First-principles data

Task: estimate the vdW-DF2 result for triclinic OsSi4As4 (P1).
Answer: energy of formation -0.04 eV/atom

Q: What does r²SCAN+rVV10 give for rhombohedral Pb3Sn2Se2Te3 (R3m)?
A: The energy of formation is -0.47 eV/atom.

Task: estimate the GGA-PBEsol result for In2SiS (I-42d).
Answer: energy of formation -0.15 eV/atom

Q: What does r²SCAN+rVV10 give for triclinic Mo2O2I7Br (P1)?
A: The energy of formation is -0.91 eV/atom.

Q: What does PET-OMAD-S (machine-learned potential) give for NbRu5 (P-62m)?
A: The energy of formation is -0.05 eV/atom.

Q: What does GGA-PBEsol give for tetragonal Mg2CaSr7Ba2 (I4mm)?
A: The energy of formation is -0.01 eV/atom.

Task: estimate the SOGGA result for tetragonal Ni2RuV (P4/mmm).
Answer: energy of formation -0.21 eV/atom

Q: What does MS2 give for Sr2InRh3O8 (R3m) (remark: doubtful: it includes the strain energy of another functional's geometry)?
A: The energy of formation is -1.56 eV/atom.

Task: estimate the optB86b-vdW result for trigonal Ti4Mg2CN (P-3m1).
Answer: energy of formation -0.77 eV/atom

Q: What does DFT-LDA give for monoclinic Na2K2SiO4 (C2/m)?
A: The energy of formation is -1.94 eV/atom.

Q: What does GGA-PBEsol give for rhombohedral BiNaSeTe (R3m)?
A: The energy of formation is -0.62 eV/atom.

Task: estimate the r2SCAN meta-GGA result for tetragonal Cu4LuLa3O4 (I4mm).
Answer: energy of formation -1.90 eV/atom

Q: What does r2SCAN meta-GGA give for tetragonal Al3AgAs2Se2 (P-4m2)?
A: The energy of formation is -0.67 eV/atom.

Q: What does r2SCAN meta-GGA give for rhombohedral Ga7P2N4Sb (R3m)?
A: The energy of formation is -0.22 eV/atom.

Task: estimate the HSE06 hybrid DFT result for cubic WYbF6 (Fm-3m).
Answer: energy of formation -2.82 eV/atom

Task: estimate the DFT-LDA result for monoclinic Ga2B2AsBi3 (C2) (remark: doubtful: it includes the strain energy of another functional's geometry).
Answer: energy of formation 0.36 eV/atom

Q: What does WC give for CdAl4P4Se (R3m) (remark: doubtful: it includes the strain energy of another functional's geometry)?
A: The energy of formation is -0.57 eV/atom.

Task: estimate the DFT-LDA result for TiAg3 (P63/mmc) (remark: doubtful: it includes the strain energy of another functional's geometry).
Answer: energy of formation 0.13 eV/atom

Q: What does GGA-PBEsol give for trigonal Ca2SrBaO2Te2 (P3m1)?
A: The energy of formation is -2.07 eV/atom.

Q: What does r²SCAN-L give for tetragonal Al2Zn2La (I4/mmm)?
A: The energy of formation is -0.50 eV/atom.

Q: What does GGA-PBEsol give for CuIn2PSe2 (I-4m2)?
A: The energy of formation is -0.34 eV/atom.

Task: estimate the optPBE-vdW result for trigonal AsP3 (P-3m1).
Answer: energy of formation 0.04 eV/atom

Task: estimate the GGA-PBEsol result for orthorhombic Rh2NbW3 (Fmm2).
Answer: energy of formation 0.07 eV/atom

Q: What does RPA@r²SCAN give for cubic AlCu2Ta (Fm-3m)?
A: The energy of formation is 0.00 eV/atom.

Q: What does PBEsol+D3(BJ) give for trigonal Zn5MgS5Se (P3m1) (remark: doubtful: it includes the strain energy of another functional's geometry)?
A: The energy of formation is -0.91 eV/atom.

Task: estimate the TM result for hexagonal Ga2Sb (P63/mmc).
Answer: energy of formation 0.02 eV/atom

Q: What does r2SCAN meta-GGA give for AlSiP (P3m1)?
A: The energy of formation is -0.44 eV/atom.

Q: What does PET-OMAD-S (machine-learned potential) give for tetragonal Al2SiTe (I-42d)?
A: The energy of formation is -0.10 eV/atom.

Q: What does r²SCAN+D3(BJ) give for Au2InGaO4 (P-6m2)?
A: The energy of formation is -1.22 eV/atom.

Q: What does GGA-PBEsol give for TaZr2Si3C6 (P3m1)?
A: The energy of formation is 0.01 eV/atom.

Q: What does r²SCAN+D3(BJ)-ATM+SOC give for triclinic Sc2CdSeTe3 (P1)?
A: The energy of formation is -1.05 eV/atom.

Task: estimate the HSE06+D3(BJ) result for CaMgAsCl (R-3m).
Answer: energy of formation -1.69 eV/atom